Formula & Symmetry & Case & Method & Remark & Result \\
\hline
glassy Si₂N₂O & - & reaction Si-N + H2O → Si-OH + H-N of one molecule with one Si-N bond, scission of a representative 1.75 Å bond, with 4 N around the attacked silicon and 3 Si around the leaving nitrogen, whose other bonds lie 90° and 151° from it & transition-state theory on r²SCAN+rVV10 & not checked against measurements; a learned potential made the glass; other bonds change too; includes the molecule's move from another atom, where it may react more easily; no tunnelling or back reaction & common logarithm of the preexponential factor A in s⁻¹ (T = 25 °C, zero-point contribution included) 13.6; base-10 logarithm of the unimolecular rate constant in s⁻¹ for reaction of the pre-reactive complex at 400 °C -4.3; common logarithm of the preexponential factor A in s⁻¹ (T = 400 °C, zero-point contribution included) 13.2; base-10 logarithm of the unimolecular rate constant in s⁻¹ for reaction of the pre-reactive complex at 900 °C 3.0; common logarithm of the preexponential factor A in s⁻¹ (T = 900 °C, zero-point contribution included) 13.1 \\
O vacancy near the o-Hf₀.₅Zr₀.₅O₂(100)/a-SiO₂ interface & - & 5.0 Å into the amorphous SiO2 from interface 1, total charge 0, reaction: Si-Si + H2 → Si-H + H-Si & RPBE + transition-state theory with a kT/h prefactor & one path at one site in one model; may include a change elsewhere in the stack; not checked against measurements & log10 k_f (k_f in s⁻¹, ZPE-corrected) at 125 °C -14.7; log10 k_f (k_f in s⁻¹, ZPE-corrected) at 400 °C -3.2; base-10 logarithm of the reverse rate constant (s⁻¹) including zero-point energy at 125 °C -21.0; base-10 logarithm of the reverse rate constant (s⁻¹) including zero-point energy at 400 °C -6.9 \\
gas-phase abstraction Pt(CH3)2(cod) + OH → Pt(CH2)(CH3)(cod) + H2O & - & cod: 1,5-cyclooctadiene & ωB97X-D3(BJ) & - & Hirshfeld atomic charge of platinum in product 1 0.35 e; length of the newly formed O–H bond in the second product 0.96 Å; Mayer bond order of the new O-H bond in the second product 1.00; Hirshfeld charge of the oxygen atom in the second product -0.33 e \\
a Ge dangling bond (backed by two Si and one Ge) near the interface of SiO2 on relaxed Si0.25Ge0.75(001) & - & 1.4 Å into the Si0.25Ge0.75 from interface 1, total charge +1, reaction: Ge-H + H in a bond of the channel → bare Ge + H2 & r²SCAN & one path at one site in one model; the same calculation in HSE06 missed its lab check & reverse energy barrier 0.88 eV \\
MoOCl₄* → MoCl₄* + O* on the Si-terminated Mo₃Si(110) surface & - & - & RPBE//rev-vdW-DF2 & this method puts whole depositions too far uphill & energy change of the surface reaction, each species adsorbed on its own -0.07 eV \\
amorphous In-Ga-Zn oxide (In:Ga:Zn = 3:1:1) & - & 12 non-hydroxyl O atoms (those within 4 Å of the defect) at interstitial H (charge +1; as a hydroxyl; nearest metals Zn at 2.4 Å, In at 2.6 Å, Ga at 2.7 Å, In at 3.1 Å and In at 3.1 Å) & r²SCAN & not checked against measurements; a learned potential made the glass; without the cell's charged background, about 0.2 eV higher per unit of positive charge & average initial-state O 1s BE shift vs. the same atoms in the defect-free cell 0.12 eV \\
hydroxylated bixbyite In2O3(111), with 3.4 bridging OH per nm², after replacing 1.1 OH per nm² by F & - & 1.78 nm² cell & r²SCAN+rVV10 & - & E_HOMO of the slab's top half (vs. vacuum level) -6.27 eV; lowest empty level of the top half of the slab, measured from vacuum -4.50 eV \\
gaseous GeMe(NMe2) & - & name: (dimethylamido)(methyl)germanium & ωB97M-V//ωB97X-D3(BJ) & - & Ge 4p character of the vertically ionized orbital 44 %; Ge 4s character of the vertically ionized orbital 23 %; C 2p character of the vertically ionized orbital 22 %; H 1s character of the vertically ionized orbital 4 %; hole-orbital RMS radius (vertical ionisation) 1.8 Å \\
amorphous In-Zn-O with In:Zn = 2:1 & - & In atom (bonded to 6 O; 3.19 Å from the defect) at interstitial H (charge +1; as a hydroxyl; nearest metals Zn at 2.7 Å, In at 2.7 Å, In at 2.9 Å, Zn at 3.0 Å and In at 3.2 Å) & LAK on r²SCAN geometries & such values missed their lab check, which had only other elements; a learned potential made the glass & ¹¹⁵In quadrupolar coupling constant C_Q -162 MHz \\
the product complex of the gas-phase ligand exchange VOCl3 + AlH3 → VH(O)Cl2 + AlH2Cl & - & singlet & ωB97X-D3(BJ) & - & Mayer bond order for the additional inter-reactant O-Al bond 0.76; Hirshfeld fragment charge (first reactant) -0.33 e \\
bare TiN(100) surface & - & isopropoxodimethylaluminium adsorbed, 1.16 nm² slab cell, gas phase at 10 Pa & transition-state theory on optB88-vdW//r²SCAN+rVV10 & not checked against measurements & log10 of the equilibrium fractional coverage by the intact molecule at 250 °C, ignoring reactions 0.0 \\
AlH(CH₃)F on Al-terminated gamma-TiAl(110) & - & - & RPBE//rev-vdW-DF2 & the same calculation in rev-vdW-DF2 missed its lab check on binding energies & free energy of adsorption with harmonic vibrational contributions at 200 °C and 10 Pa 0.07 eV; free energy of adsorption with harmonic vibrational contributions at 300 °C and 10 Pa 0.33 eV; free energy of adsorption with harmonic vibrational contributions at 400 °C and 10 Pa 0.60 eV \\
a stack of MoS2, WS2 and WS2 (bottom to top) in AbA BcB CaC stacking & - & sites lettered from the bottom, anions in capitals, strained to a common lattice & DFT-LDA & not checked against measurements; the LDA lacks long-range dispersion & layer-layer binding energy per vdW interface 12.18 meV/Å² \\
C adatom on Co/Si-terminated CoSi(100) & - & - & RPBE//rev-vdW-DF2 & the same calculation in rev-vdW-DF2 missed its lab check; the surface itself rearranges & formation energy referenced to gas-phase CH₄ and H₂ 3.09 eV \\
Al₃Ti & I4/mmm & O interstitial (Oᵢ), tetragonal D0_22-ordered, space group I4/mmm (No. 139) & GGA-PBEsol & not checked against measurements & defect formation energy relative to the lowest-energy O site at the Al-rich limit where a native defect becomes spontaneous 0.35 eV; defect formation energy relative to the lowest-energy O site at the Ti-rich limit where a native defect becomes spontaneous 0.00 eV; formation energy relative to the most stable O site, at the midpoint of the chemical potential range 0.00 eV \\
ligand redistribution MoF₆(g) + AlCl₃(g) → MoClF₅(g) + AlCl₂F(g) & - & - & transition-state theory with Eckart tunneling on CCSD(T)//ωB97X-D3(BJ) (ωB97X-V for some structures) & not checked against measurements; overstated, as the saddle lies below the reactants; its basis overbinds saddles with such heavy atoms, so the barrier is probably too low & common logarithm of the high-pressure limiting rate coefficient in cm³ molecule⁻¹ s⁻¹ at 100 °C -13.8; common logarithm of the high-pressure limiting rate coefficient in cm³ molecule⁻¹ s⁻¹ at 200 °C -13.9; common logarithm of the high-pressure limiting rate coefficient in cm³ molecule⁻¹ s⁻¹ at 300 °C -14.0; common logarithm of the high-pressure limiting rate coefficient in cm³ molecule⁻¹ s⁻¹ at 400 °C -14.0 \\
wurtzite AlN with Ca on 8.33% of the cation sites and Hf on 8.33% of the cation sites & - & (0001) film at +3% biaxial strain, one quasi-random Al40Ca4Hf4N48 cell & r²SCAN+rVV10 & not checked against measurements & clamped static relative permittivity perpendicular to the c axis 9.31; static dielectric constant along c at fixed strain 12.03 \\
tetragonal P42/nmc Hf₀.₅Zr₀.₅O₂ with Al substituting 6.25% of the cation sites and charge-compensating vacancies on 1.56% of the O sites & - & polar-phase (001) in-plane lattice, ε_∥ = +1%, this phase in its lowest-energy epitaxial orientation, single quasirandom Hf₁₅Zr₁₅Al₂O₆₃ supercell & r²SCAN+rVV10 & the tetragonal cell is distorted, and is tetragonal only on average & ρ 7.830 g cm⁻³; effective polar phonon wavenumber 270 cm-1 \\
gas-phase dissociative ionization e⁻ + FeCpH(CO) → FeH(CO) + Cp⁺ + 2 e⁻ & - & - & r²SCAN-D4//ωB97X-D3(BJ) & not checked against measurements & 0 K thermochemical threshold energy 11.50 eV \\
monoclinic (P21/c) HfO2 with uncompensated vacancies on 3.12% of the O sites & - & clamped to the polar phase's (111) plane at -2% biaxial strain, in its own lowest orientation, Hf32O62 cell & HSE06 on r²SCAN+rVV10 geometries & not checked against measurements; the monoclinic phase is strongly distorted & calculated energy band gap (counting any defect levels) 2.1 eV \\
decomposition of adsorbed CCCCC to adsorbed CCC and adsorbed C2 on the Rh(111) surface & - & - & harmonic transition-state theory on RPBE//rev-vdW-DF2 & - & log10 of the forward rate constant in s⁻¹ at 200 °C -3.2; log10 of the forward rate constant in s⁻¹ at 300 °C -0.4; log10 of the forward rate constant in s⁻¹ at 400 °C 1.5; log10 of the reverse rate coefficient in s⁻¹ per surface site at 300 °C, for unit coverages of the reacting species 1.4 \\
pre-reactive complex for the oxidative addition reaction RhCl(CO) + N₂H₄ → Rh(NH₂)₂Cl(CO) in the gas phase & - & triplet spin state & ωB97X-D3(BJ) & - & breaking N–N bond length 1.43 Å; MBO of the breaking N–N bond 1.05; internuclear distance R(Rh–N) for the shorter bond formed on going from reactants to products 2.29 Å; Mayer bond order of the shorter Rh-N bond formed in the reaction 0.33; internuclear distance R(Rh–N) for the longer bond formed on going from reactants to products 3.03 Å; Mayer bond order (MBO) of the longer Rh–N bond made in the reaction 0.03 \\
one Ta atom on a perfect, vacancy-free 1H-MoTe₂ ML sheet (freestanding) & - & adsorption geometry, 63-atom sheet under periodic boundary conditions & r²SCAN+rVV10 & - & absolute HOMO level on the vacuum scale, atom side -4.42 eV; bottom empty electronic level, measured from the vacuum level on the side where the atom sits -3.81 eV \\
clean Ge(001)-(2×1) apart from the reaction site & - & reaction GeH2* → Ge* + H2(g) (elimination from an adsorbed fragment; the group's H leaves with one of its own H atoms) bridging the two atoms of one dimer (Ge and Ge), surface cell area 2.56 nm² & transition-state theory on rev-vdW-DF2//r²SCAN+rVV10 & not checked against measurements; the surface rearranged as it relaxed & log10 of the rate constant in s⁻¹ at 300 °C 5.7; log10 of the rate constant in s⁻¹ at 400 °C 6.8; log10 of the rate constant in s⁻¹ at 500 °C 7.6 \\
gaseous POCl2 & - & name: dichlorooxophosphorus & ωB97X-D3(BJ) & - & harmonic vibrational frequency of mode 1 of 6 (ascending order) 199 cm-1; harmonic vibrational frequency of mode 2 of 6 (ascending order) 284 cm-1; harmonic vibrational frequency of mode 3 of 6 (ascending order) 338 cm-1; harmonic vibrational frequency of mode 4 of 6 (ascending order) 508 cm-1; harmonic vibrational frequency of mode 5 of 6 (ascending order) 566 cm-1; harmonic vibrational frequency of mode 6 of 6 (ascending order) 1272 cm-1 \\
180° DW on (11-20) in wurtzite-type Ga₀.₇₅₀Sc₀.₂₅₀N & - & (11-20) armchair IDB, one 240-site random-alloy cell & PBEsol on r²SCAN+rVV10 geometries & not checked against measurements & γ_DW 270 mJ/m²; mean energy barrier for one-step propagation of a planar domain wall 198 mJ/m² \\
diamond cubic Si & Fd-3m & S on Si's site next to a vacancy of Si, charge -1, spin 1/2, about Cs symmetry, nucleus: Si with 4 Si at 2.36 to 2.40 Å, 4.14 Å from the atom with the most spin, mean of 2 alike & DD-PBE0 on HSE06 geometries & sensitive to the k-mesh & spin density integrated over the atom's Voronoi cell 0.033 electrons \\
Ga DB backed by three N atoms near the interface of Si₃N₄ with the polar faces of Al₀.₂₅Ga₀.₇₅N & - & 0.6 Å into the Al0.25Ga0.75N from interface 1, the metal face, (0001), of Al0.25Ga0.75N against Si3N4, total charge 0, reaction: Ga• + H2O → Ga-OH + H & HISS & one path at one site in one model; the bonds that change differ from those named; a higher saddle may be missing; the products have a lower arrangement; not checked against measurements & reverse energy barrier 0.80 eV \\
aluminum- and gallium-doped Pca2_1 Hf₀.₅Zr₀.₅O₂ with the two dopants on 3.12% and 3.12% of the cation sites respectively and 1.56% of the O sites vacant for charge compensation & - & 0 GPa, one Hf₁₅Zr₁₅AlGaO₆₃ quasirandom supercell, spatially uniform +P to −P switching, cross-plane oxygen motion through Pbcm & r²SCAN & the same calculation in r2SCAN+rVV10 missed its lab check; real films switch at far lower fields & intrinsic coercive field for forward switching, from the steepest slope of the energy path 16.8 MV/cm; theoretical intrinsic coercivity from the steepest slope of the polarization-reversal path, backward 15.1 MV/cm \\
a-InGaZnO (In:Ga:Zn = 3:1:2) & - & O atom (of a hydroxyl; neighbours In at 2.20 Å (which has 6 O), In at 2.23 Å (6 O), In at 2.27 Å (5 O); H at 0.999 Å; 1.0 Å from the defect) at interstitial H (charge +1; as a hydroxyl; nearest metals In at 2.6 Å, In at 2.6 Å, In at 2.7 Å, Ga at 2.8 Å and Ga at 2.9 Å) & LAK on r²SCAN geometries & such values missed their lab check; a learned potential made the glass & ¹⁷O quadrupole coupling C_Q (eQV_zz/h) -4.64 MHz; EFG tensor asymmetry 0.54 \\
near-interfacial V_O in an amorphous HfO₂/SiO₂ bilayer, both layers amorphous & - & 2.0 Å into the amorphous HfO2 from interface 1, total charge +1, reaction: H in the O vacancy → the vacancy + H on a nearby anion & HISS & one path at one site in one model; the products have a lower arrangement; not checked against measurements & reverse energy barrier 0.55 eV; total-energy change from initial to final state 2.54 eV \\
CpH adsorbed on Mo/Si-terminated tetragonal MoSi2(110) & - & - & rev-vdW-DF2 & - & d(C_ads–Si_surf), shortest 1.94 Å; d(C_ads–Mo_surf), shortest 2.35 Å; max. C-C bond length (adsorbate) 1.54 Å \\